DFT results

Task: estimate the LAK on r2SCAN geometries result for a Zn atom (neighbours O at 1.94, 1.97, 1.99 and 2.09 Å; nearest metal Zn at 2.94 Å; 2.28 Å from the defect) at interstitial H (charge +1; as a hydroxyl; nearest metals Zn at 2.3 Å, Zn at 2.3 Å, Zn at 2.5 Å, Zn at 2.5 Å and In at 2.6 Å) in non-crystalline In-Zn oxide of metal composition In:Zn = 1:3 (remark: such values missed their lab check; a learned potential made the glass).
Answer: quadrupole coupling C_Q of ⁶⁷Zn 20.2 MHz and field-gradient asymmetry η 0.66

Q: What does r2SCAN molecular dynamics give for one impact of a neutral 25 eV Ar atom on amorphous SiO2 with 1.4 free OH groups per nm² (incident along the normal, on a line that passes 1.52 Å from O 3.6 Å below the top and 1.12 Å from O 6.3 Å below the top, slab at 0 K, depths below the host's highest atom, negative above it) (remark: the total energy wasn't well conserved; one trajectory, not a mean; a learned potential made the glass)?
A: The kinetic energy of the projectile (at 517.5 fs) is 1.36 eV.

Task: estimate the RPBE on rescaled r2SCAN geometries result for a free-standing 1.1 nm thick (100) film of CoSi (space group P213) (20 atomic layers, both faces Co/Si-terminated and cut 0.87 Å above the next Co/Si layer, with 5.2 O atoms/nm² adsorbed in an ordered layer on the top face, in a competing spin state with moments of up to 0.72 μB that sum to 1.26 μB).
Answer: relative energy per 21-atom cell (above its spin state with moments of up to 0.71 μB that sum to 1.64 μB) 0.003 eV

Q: What does RPBE on rescaled r2SCAN geometries give for carbon at an interstitial site in Nb (space group No. 229) (P_CH4 = P_H2 = 1 bar, solid solution only, compounds not considered) (remark: the same calculation in r2SCAN missed its lab check on heats of solution; beyond the dilute limit, so only a formal value)?
A: The log10 of the solubility in C atoms per host atom (100 °C) is 3.7, the log10 of the solubility in C atoms per host atom (400 °C) is 4.6 and the log10 of the solubility in C atoms per host atom (800 °C) is 5.2.

Q: What does r2SCAN + Boltzmann transport with a constant relaxation time give for K2Hg7 (space group No. 164) (r2SCAN lattice parameters and atomic positions) (remark: this method missed its lab check on Hall coefficients for a constant mean free path)?
A: The ordinary weak-field Hall coefficient at 295 K (negative if electron-like) (field along a) is -1.84 ×10⁻¹⁰ m³/C, the ordinary weak-field Hall coefficient at 295 K (negative if electron-like) (field along c) is 3.74 ×10⁻¹⁰ m³/C and the ordinary weak-field Hall coefficient at 295 K (negative if electron-like) (averaged over directions) is 0.015 ×10⁻¹⁰ m³/C.

Q: What does DD-PBE0 give for O vacancy in a-InGaZnO4 (quench rate 270 K/ps) (N = 168 atoms, sample 8) (remark: a learned potential made the glass; not checked against measurements; corrected for the glass's own relaxation)?
A: The transition level below conduction band (+2/0, between each charge's most stable site) is 0.35 eV.

Task: estimate the scalar-relativistic ωB97M-V result for a single gas-phase pair of neutral Mo and In atoms (energies in the center-of-mass system, collision at zero impact parameter, lowest state found) (remark: not checked against measurements).
Answer: distance of closest approach (at 1 eV) 2.207 Å, distance of closest approach (at 3 eV) 2.041 Å, distance of closest approach (at 10 eV) 1.773 Å, distance of closest approach (at 30 eV) 1.509 Å, distance of closest approach (at 100 eV) 1.201 Å and distance of closest approach (at 300 eV) 0.938 Å

Q: What does DFT-r2SCAN give for Cu interstitial in a-SiOCN with 11% H (charge -1 e, most stable site in each amorphous cell, cell-averaged) (remark: the glass is a bond-switching model)?
A: The Bader charge of Cu is 0.25 e and the net spin moment is 0 μB.